Calculated properties

Crystal, Space group, System, Functional, Remark, Result
zinc blende GaAs, F-43m, "defect pair of Ga on the As site and a S atom occupying an As lattice site, charge 0, spin 1/2, about C1 symmetry, nucleus: As with 4 Ga at 2.45 to 2.51 Å, 3.95 Å from the atom with the most spin", PBEsol on HSE06 geometries, sensitive to the k-mesh; the isotropic part lacks core polarization; in a test radical the isotropic part was over 25% off the all-electron value, A_iso(⁷⁵As) 49.5 MHz; ⁷⁵As dipolar hyperfine coupling A_dip (A∥ = A_iso + 2A_dip) 21.5 MHz
diamond-cubic Ge, Fd-3m, "Co on Ge's site, at the measured lattice, charge 0, spin 1/2, about C3v symmetry, nucleus: Co with 4 Ge at 2.35 to 2.38 Å, part of the defect and with the most spin", r2SCAN on HSE06 geometries, may be spin-contaminated, N↑ − N↓ in the atom's Voronoi cell 1.671 electrons
"free-standing Hf0.5Zr0.5O2 slab (parent phase: polar orthorhombic Pca21, orientation: (001), cation layers: 6)", -, "c polar axis, Hf and Zr ordered in alternate planes, 1×2 lateral cell, 2 pairs of OH⁻ (positive face) and H⁺ (negative face), 2 Sc at Hf sites plus 1 O vacancy per 53 Å² cell, dopants in the surface cation layer of the negative face", one-shot HSE06 on r2SCAN+rVV10 orbitals and geometries, the same calculation in r2SCAN+rVV10 missed its lab check; includes a rearrangement of a face with the dopants in the middle, "dopant segregation energy referenced to the mid-film site, negative when segregation is favored -0.335 eV per Sc"
Ir(acac)(CO)2* → Ir(CO)2* + acac* (acac = acetylacetonate) on Ir(111) with a preadsorbed CH3 layer of 6.2 per nm², -, "1.61 nm² cell, acac: acetylacetonate", harmonic transition-state theory on r2SCAN+rVV10//rev-vdW-DF2, "the same calculation in rev-vdW-DF2 missed its lab check on clean surfaces' barriers; DFT didn't follow the whole path; may be too fast, as any rise to the separated fragments isn't counted", "log₁₀ of the forward rate constant kf (s⁻¹) at 200 °C -6.0; log₁₀ of the forward rate constant kf (s⁻¹) at 300 °C -2.7; log₁₀ of the forward rate constant kf (s⁻¹) at 400 °C -0.3; common logarithm of the reaction probability per surface collision from the gas phase at 300 °C, layer blocking not included -2.2"
the gas-phase ligand exchange HfF4 + BBr3 → HfBrF3 + BBr2F, -, -, r2SCAN-D4//ωB97X-D3(BJ), "not checked against measurements; part of the path wasn't followed, so the barrier may be higher", activation enthalpy ΔH‡ at 298 K relative to separated reactants (singlet pathway) -9.0 kJ mol⁻¹
"hydroxylated monoclinic HfO2(-111), with 2.3 terminal OH and 2.3 bridging OH per nm²", -, "Si atom (bonded to 3 H, and to O of the surface) of intact adsorbed SiH3Cl, coverage 0.76 per nm²", PBEsol ΔSCF on r2SCAN+rVV10 geometries, "not checked against measurements; partly dissociated, with a bond stretched by over 18%; at best metastable, as a reacted form is lower", ΔEB(Si 2p3/2) relative to gaseous SiH3Cl (reference Si bound to 3 H and Cl) -1.87 eV
"surface reaction AlH(CH3)2Cl* → AlH(CH3)Cl* + CH3* on η2 CuAl(001) (Al/Cu termination, b < c < a setting)", -, -, r2SCAN+rVV10//rev-vdW-DF2, this method puts whole depositions too far uphill, reaction energy with each species adsorbed separately -0.42 eV
ferroelectric Pca2_1 HfO2(001) film sandwiched between Mo(110) electrodes under short-circuit conditions, -, "8 cation planes thick, bcc Mo strained to fit the film, abrupt single-domain model, polarization counted from cubic fluorite, with 1/2 O added for each outermost cation at its top interface, polarized toward the top interface, at the interface that the polarization points toward", r2SCAN+rVV10, not checked against measurements, "areal number density of film O to electrode Mo contacts 17.8 per nm²; shortest O(film)–Mo(electrode) distance 2.00 angstrom; avg. contact length, film O to electrode Mo 2.20 angstrom; areal number density of film Hf to electrode Mo contacts 26.7 per nm²; shortest Hf(film)–Mo(electrode) distance 2.90 angstrom; avg. contact length, film Hf to electrode Mo 3.37 angstrom"
Si vacancy with N in place of C beside it near the interface of nitrided SiO2 on the polar faces of 4H-SiC, -, "3.2 Å into 4H-SiC from interface 1, Si face (0001) of 4H-SiC against nitrided SiO2", HISS, one site in one model; a broken-symmetry spin state; the same calculation in HSE06 missed its lab check, (0/-1) charge transition level above the VBM of 4H-SiC 1.94 eV
amorphous In-Ga oxide (In:Ga = 1:5), -, "O atom (bonded to 1 In and 2 Ga; 2.77 Å from the defect) at an O vacancy holding one H (charge -1; as H on metal; the missing O was bonded to 3 Ga; nearest metals Ga at 1.8 Å, Ga at 1.8 Å, Ga at 2.0 Å, Ga at 3.3 Å and Ga at 3.6 Å)", r²SCAN, "not checked against measurements; a learned potential made the glass; metals trap two of the electrons, and in HSE06 such forms are almost never as stable as charge +1; without the cell's charged background, about 0.2 eV higher per unit of positive charge; with the core hole its sign may differ", "O 1s binding energy shift in the initial-state approximation, relative to the O mean in the pristine film -0.39 eV; change in the atom's initial-state O 1s binding energy on introducing the defect -0.12 eV"
Zn-Zr co-doped wurtzite AlN with 8.33% Zn and 8.33% Zr on the cation sites, -, "(0001) film, 0% biaxial strain, one Al40Zn4Zr4N48 SQS, lowest-barrier unconstrained switching path found, 48 f.u.", HSE06 on r2SCAN+rVV10 geometries, not checked against measurements, polarization reversal barrier 84.2 meV per formula unit
an antiparallel bilayer of GaSe-type AlS on HfS2 in AbC BaaB stacking, -, "sites lettered from the bottom, anions in capitals, strained to a common lattice", optB86b-vdW, not checked against measurements, calculated E_gap 0.94 eV